DFT results

compound & symmetry & case & theory & remark & E_surf [J/m^2] \\
\hline
(112̄0)-oriented Al₂B₃P₄As surface & R3m & 6.9 Å slab & MACE-MPA-0 (machine-learned potential) & - & 0.53 \\
(101̄0)-oriented Mg₂FeGa₃ surface & P6₃/mmc & 13.5 Å slab & GGA-PBEsol & - & 0.86 \\
Ba4SbTe2Br & I4/mmm & (100) surface, 13.8 Å film & DFT-LDA & doubtful: it includes the strain energy of another functional's geometry & 0.35 \\
(110)-oriented Al₂Se₃ surface & Imm2 & 10.9 Å slab & PET-OMat-S (machine-learned potential) & - & 0.34 \\
(010)-oriented BaAuSbSe₃ surface & P2₁/m & 6.1 Å slab & r2SCAN meta-GGA & - & 0.40 \\
L12 PdCu3 & Pm-3m & (311) surface, 6.6 Å film & r2SCAN meta-GGA & - & 1.83 \\
CaAg2S2 & P-3m1 & (11-20) surface, 8.3 Å film & TM & doubtful: it includes the strain energy of another functional's geometry & 0.76 \\
Nb5Pd4As4 & I4/m & (110) surface, 7.4 Å film & vdW-DF2 & doubtful: it includes the strain energy of another functional's geometry & 0.98 \\
(100)-oriented Ta₆Nb surface & C2/m & 5.1 Å slab & r2SCAN meta-GGA & - & 2.79 \\
(010)-oriented NbV₂C surface & Cmcm & 8.8 Å slab & PET-OMAD-S (machine-learned potential) & - & 2.64 \\
(010)-oriented Bi₂InS₄Cl surface & C2/m & 9.7 Å slab & GGA-PBEsol & - & 0.54 \\
(010)-oriented Sc₂IrCoGa₄ surface & Amm2 & 10.2 Å slab & HSE06 hybrid DFT & doubtful: it includes the strain energy of another functional's geometry & 1.75 \\
(100)-oriented Zr₄NiGe surface & I422 & 6.5 Å slab & HSE06 hybrid DFT & doubtful: it includes the strain energy of another functional's geometry & 2.06 \\
(010)-oriented MgTe₂ surface & Pnnm & 14.1 Å slab & HSE06 hybrid DFT & - & 0.29 \\
(110)-oriented ScNi₂Sb surface & Fm3̄m & 8.7 Å slab & DFT-LDA & - & 1.36 \\
RbSnInCl6 & P312 & (11-20) surface, 7.0 Å film & HSE06 hybrid DFT & - & 0.04 \\
(001)-oriented Ni₂SnSb surface & Pmmn & 13.5 Å slab & HISS+SOC & doubtful: it includes the strain energy of another functional's geometry & 1.24 \\
Ag2CdSiTe4 & I-42m & (100) surface, 12.5 Å film & MACE-MPA-0+D3(BJ) (machine-learned potential) & - & 0.61 \\
(101̄1)-oriented Cu₃Al₂ surface & R3̄m & 4.7 Å slab & r2SCAN meta-GGA & - & 1.48 \\
(110)-oriented Pb₄SnSeTe₄ surface & I4mm & 6.4 Å slab & GGA-PBEsol & - & 0.16 \\
(010)-oriented PbSn₅Te₆ surface & C2/m & 6.7 Å slab & PET-OMat-S (machine-learned potential) & - & 0.41 \\
(110)-oriented MgTi₂Mo surface & P4/mmm & 9.1 Å slab & GGA-PBEsol & - & 1.90 \\
CsLuTe2 & R-3m & (11-20) surface, 4.4 Å film & GGA-PBEsol & - & 0.29 \\
(100)-oriented BeZn₃S₄ surface & I4̄2m & 7.8 Å slab & r2SCAN meta-GGA & - & 1.48 \\